Calculated properties

| compound | symmetry | system | method | remark | result |
|---|---|---|---|---|---|
| YZn3 | Pnma | r2SCAN structure, axes b < a < c | PBEsol + Boltzmann transport with a constant mean free path | not checked against measurements | transverse orbital magnetoresistance Δρ/ρ (averaged over three axes, with field times mean free path at 100 T nm) 2.2 %; transverse orbital magnetoresistance Δρ/ρ (averaged over three axes, with field times mean free path at 1000 T nm) 51 %; longitudinal orbital magnetoresistance Δρ/ρ (averaged over three axes, with field times mean free path at 100 T nm) 0.77 %; longitudinal orbital magnetoresistance Δρ/ρ (averaged over three axes, with field times mean free path at 1000 T nm) 14 % |
| aqueous cleavage of the B-N bond of B(OH)2-NHBH2 (a cluster model of boron nitride) by HF2⁻ | - | 3 additional explicit water molecules, 1 M etchant, associative mechanism | ωB97M-V/C-PCM//B3LYP-D4 | this method missed its lab check | Gibbs energy barrier at 25 °C (largest rise from the reactants or any minimum reached first) 67.9 kJ/mol; log10 of the Eyring rate per bond in s⁻¹ (25 °C, 1 mol/L of etchant) 0.9 |
| Si4O5N2-on-silicon system with (001) substrate orientation | - | Si atom (bonded to 1 O at 1.62 Å and 3 N at 1.69 to 1.71 Å; 1.0 Å into the amorphous Si4O5N2 from the interface) in a stack | HSE | one small model of the interface | intrinsic-atomic-orbital (IAO) charge of Si (ground state) 1.58 e |
| non-crystalline Si3N4 with 4.3 surface NH2 and 4.3 surface NH per square nanometer | - | reaction [C2H3O2]* + HfCp(NMe2)3 → NMe2* + [C2H3O2]Hf(C5H5)(NMe2)2 (HfCp(NMe2)3 = (cyclopentadienyl)tris(dimethylamido)hafnium) at a full inhibitor layer of acetic acid (bound by AcOH + NH2* → C2H3O2* + NH3; 4.3 per nm²), less one molecule per cell,, 1.16 nm² surface unit cell, gas-phase pressure of 10 Pa | transition-state theory on ωB97M-V//r²SCAN+rVV10 | not checked against measurements; from a constrained structure, not a true saddle; its edge-sharing tetrahedra may be unusually reactive; one patch of a glass that a learned potential made; the separated products may be too high; the slab has a lower form; with estimated vibrations | log10 of the net rate per site in s⁻¹, ignoring competing reactions (150 °C) -11.5; log10 of the net rate per site in s⁻¹, ignoring competing reactions (250 °C) -10.3; log10 of the net rate per site in s⁻¹, ignoring competing reactions (350 °C) -9.4 |
| W(110) (clean surface) | - | surface W atom (bonded to H and 10 W; level with the adsorbate-free surface's top heavy atom; one of 2 alike) beside reacted Ti(NMe2)4 (split into C8H23N4Ti (on W) and H (on W)), adsorbate coverage of 0.88 per nm² | r²SCAN+rVV10 | other products may be lower | bond length W-H 2.05 Å; shortest bond length W-W 2.67 Å; longest bond length W-W 3.17 Å |
| AlN (wurtzite), Sc content 37.5% of cation sites | - | stress-free, single Al30Sc18N48 special quasirandom structure, lowest-barrier path found without constraints for polarization reversal in 48 formula units | HSE06 on r²SCAN+rVV10 geometries | not checked against measurements; its saddle is one of uniform reversal | switching barrier 56.0 meV per formula unit |
| single gas-phase pair of neutral N and P atoms | - | pair energy minus the sum of the isolated-atom energies, lowest state found | scalar-relativistic Hartree-Fock | not checked against measurements | interaction energy (0.8 Å apart) 71.36 eV; interaction energy (0.9 Å apart) 39.88 eV; interaction energy (1 Å apart) 20.21 eV; interaction energy (1.1 Å apart) 8.766 eV; interaction energy (1.2 Å apart) 2.496 eV; interaction energy (1.3 Å apart) -0.585 eV |
| gas-phase reaction Si5H12 → Si(SiH3)3 + SiH3 | - | - | a collision-limit estimate on CCSD(T)//PBE0-D3(BJ) | not checked against measurements | log10 of an upper bound on the high-pressure rate constant in s⁻¹ (200 °C) -14.3; log10 of an upper bound on the high-pressure rate constant in s⁻¹ (300 °C) -8.5; log10 of an upper bound on the high-pressure rate constant in s⁻¹ (400 °C) -4.4 |
| Nb | Im-3m | interstitial N, in the lowest form on its migration path | RPBE | the same calculation in PBEsol missed its lab check | relaxation volume 7.6 Å³ |
| bare Cu(111) slab | - | reaction Hf(NMe2)4 → C8H23HfN4* + H* (by C-H scission; Hf(NMe2)4 = tetrakis(dimethylamido)hafnium) at a full inhibitor layer of pyridine (bound by pyridine → C5H4N* + ½ H2; 4.7 per nm²), 1.48 nm² surface unit cell, gas-phase pressure of 10 Pa | transition-state theory on rev-vdW-DF2//r²SCAN+rVV10 | not checked against measurements; a product has no bond to the surface, and might desorb; the inhibitors move aside, over an unknown barrier; with estimated vibrations | log10 of the reverse rate constant in s⁻¹ (250 °C) 7.3 |
| amorphous In-Ga-Zn-O (In:Ga:Zn = 10:1:1) | - | 6 Ga atoms, quenched, defect-free, sample ID 2 | r²SCAN | not checked against measurements; a learned potential made the glass | mean initial-state Ga 1s binding-energy shift (of the 3 bonded to 4 O, relative to the mean of all) 0.07 eV; mean initial-state Ga 1s binding-energy shift (of the 3 bonded to 5 O, relative to the mean of all) -0.07 eV |
| the gas-phase reaction Zn(C2H5)(acac) → Zn(C2H5)(CH3) + CH3C(O)CHCO | - | acac: acetylacetonate | r²SCAN-D4//PBE0-D3(BJ) | not checked against measurements | reaction enthalpy at 298 K 225.2 kJ/mol |
| 4H-SiC | P63mc | B on Si's site next to interstitial H, 4H polytype, charge 0, C3v symmetry, local vibrational mode: the 3rd highest of 3, a bend or wag of H across its bond to C, 2-fold degenerate, in a phonon gap | HSE06 at r²SCAN's lattice | its lab check passed, but had no case like this | harmonic wavenumber (96-site cell, one k-point) 649 cm-1 |
| wurtzite CdS | - | substitutional As on the S site (As_S) | HSE | a charge may not be stable; an unsure finite-size correction; not checked against measurements | transition level above valence band (+5/+3) 0.05 eV; transition level below conduction band (+5/+3) 2.18 eV |
| Si-terminated bare CoSi2(111) surface (outermost trilayer Si-Co-Si) | - | surface Co atom (bonded to 7 Si, and to Cl of the adsorbate; 0.5 Å below the adsorbate-free surface's top heavy atom) beside reacted GeCl4 (split into Cl3Ge (on Co and Si) and Cl (on Co and Si)), adsorbate coverage of 0.91 per nm² | r²SCAN+rVV10 | other products may be lower | shortest bond length Co-Si 2.25 Å; longest bond length Co-Si 2.39 Å; bond length Co-Cl (to the adsorbate) 2.40 Å |
| (CH3)3CN-covered Mo(321) | - | A = 1.67 nm² | optB88-vdW//rev-vdW-DF2 | not checked against measurements | mean formation energy per adsorbate (4.2 per nm², against CH4(g), NH3(g) and H2(g)) 1.12 eV |
| h-BN | P63/mmc | vacancy of N next to interstitial H, at the measured lattice, charge -1, spin 1/2, about Cs symmetry, nucleus: N with 3 B at 1.44 to 1.45 Å, 3.28 Å from the atom with the most spin, mean of 2 alike | HSE | - | net p spin on the atom (in its PAW sphere) 0.004 electrons |
| zinc blende Ga0.75Sc0.25N with Gd on 4.17% of the cation sites | - | stress-free, one quasi-random Ga34Sc12Gd2N48 cell | DFT-LDA | not checked against measurements | lattice constant a 4.576 Å |
| bare Ge(001)-2×1 surface | - | reaction Sb (adatom) + Ge (top layer) → Sb (top layer) + Ge (adatom) (an adatom's exchange into the top layer), surface supercell of 2.56 nm² | RPBE//r²SCAN+rVV10 | not checked against measurements | reaction energy -0.31 eV |
| gas-phase dissociative ionization e⁻ + TMDSO → CH3SiH(O)CH3⁺ (rearranged) + SiHMe2 + 2 e⁻ | - | parent molecule: 1,1,3,3-tetramethyldisiloxane | CCSD(T)//ωB97X-D3(BJ) | not checked against measurements | thermochemical threshold energy at 0 K 11.00 eV |
| SiO2(101) surface (α-cristobalite) bearing 4.9 OH/nm² as single silanols | - | reaction O-H* + SiMe3(OMe) + MeNH2 → O-SiMe3* + MeOH + MeNH2 (first ligand exchange), surface supercell of 1.63 nm² | rev-vdW-DF2//r²SCAN+rVV10 | r2SCAN+rVV10 missed its lab check on barriers; the saddle may be that of another motion | activation barrier (from the adsorbed state) 1.22 eV; transition-state energy (relative to the separated reactants) -0.39 eV; reverse barrier (from the adsorbed products) 1.03 eV; overall barrier (largest rise from any state to a later one, desorption included) 1.42 eV |
| gas-phase reaction SiMe3(OMe) + H2O → SiMe2(OH)(OMe) + CH4 | - | - | transition-state theory on r²SCAN-D4//PBE0-D3(BJ) | not checked against measurements; the barrier from the reactants' complex may be much higher | log10 of the rate per molecule in s⁻¹ under 100 Pa of the co-reactant (200 °C) -16.5; log10 of the rate per molecule in s⁻¹ under 100 Pa of the co-reactant (300 °C) -13.3; log10 of the rate per molecule in s⁻¹ under 100 Pa of the co-reactant (400 °C) -11.0 |
| Ti substituting for Si at the coincidence interface of C54 TiSi2(001) with Ta-terminated WC-type TaN(0001) | - | interfacial area of 1.38 nm² per antisite, 7:19 surface-cell matching, rotated 4.2°, strains of -1.2% and -1.8% applied to TaN, a the shortest and c the longest lattice axis | GGA-PBEsol | the same calculation in r2SCAN missed its lab check; an idealized interface, with no sites tried inside the TaN; the conductor would break within itself first | Rice-Wang change in the work of separation per antisite atom (negative if embrittling) (antisite atom on the TiSi2 fracture surface) -0.74 eV |
| Σ33 (441)[1-10] symmetric tilt grain boundary in CsCl-type IrAl | - | - | r²SCAN | - | shortest Al-Al distance 2.50 Å; shortest Al-Ir distance 2.37 Å; shortest Ir-Ir distance 2.71 Å |